Computed values

- gaseous Pt(OAc)2⁺, doublet, cation of: bis(acetato)platinum: ωB97X-D3(BJ) minimum Pt–O distance between central atom and ligand 1.956 Å, longest Pt–O distance from the central atom to a ligand 2.014 Å, O-Pt-O bond angle (min.) 65 deg, maximum O-Pt-O angle 180 deg